Within PBEsol, MnPt2Cu6 (space group C2/m) (remark: not the ground state; without LO-TO splitting) is found to have an ω_max(Γ) of 260 cm⁻¹.
BaCuSn (space group C2/m) was studied in LDA (remark: without LO-TO splitting), where its ω_max(Γ) equals 232 cm⁻¹.
Within EAM (force field), TiFePt2 (space group I4/mmm) (remark: without LO-TO splitting) is found to have an ω_max(Γ) of 275 cm⁻¹.
ζ-Ti4N3 was studied in MEAM (force field) (remark: without LO-TO splitting), where its ω_max(Γ) equals 710 cm⁻¹.
Within PBEsol, Hf4AuSnN2 (space group P-6m2) (remark: without LO-TO splitting) is found to have an ω_max(Γ) of 520 cm⁻¹.
Ta8Pt (space group I4/mmm) was studied in EAM (force field) (remark: without LO-TO splitting), where its ω_max(Γ) equals 152 cm⁻¹.
ScAsS (space group P4/nmm) was studied in PBEsol (remark: without LO-TO splitting), where its ω_max(Γ) equals 282 cm⁻¹.
Au6Cu3Ga2 (space group P-1) was studied in MACE-MPA-0 (machine-learned potential) (remark: without LO-TO splitting), where its ω_max(Γ) equals 175 cm⁻¹.
Within PBEsol, BaSrPBr (space group R3m) (remark: without LO-TO splitting) is found to have an ω_max(Γ) of 225 cm⁻¹.
VMnGa (space group I4mm) was studied in r²SCAN (remark: without LO-TO splitting), where its ω_max(Γ) equals 360 cm⁻¹.
Mg4GaSn (space group P4/mmm) was studied in SevenNet-l3i5 (machine-learned potential) (remark: without LO-TO splitting), where its ω_max(Γ) equals 216 cm⁻¹.
Within PET-MAD-S 1.6 (machine-learned potential), NaSnF2Cl (space group P2_1/m) (remark: without LO-TO splitting) is found to have an ω_max(Γ) of 437 cm⁻¹.
ZrMnGe2 (space group P4/nmm) was studied in PET-OMat-S (machine-learned potential) (remark: without LO-TO splitting), where its ω_max(Γ) equals 280 cm⁻¹.
Within PBEsol, AuAg4 (space group I4/mmm) (remark: without LO-TO splitting) is found to have an ω_max(Γ) of 169 cm⁻¹.
Nb2GaN (space group P6_3/mmc) was studied in PET-OMAD-S (machine-learned potential) (remark: without LO-TO splitting), where its ω_max(Γ) equals 552 cm⁻¹.
Zr4PtGa (space group I422) was studied in PET-OMat-S (machine-learned potential) (remark: without LO-TO splitting), where its ω_max(Γ) equals 228 cm⁻¹.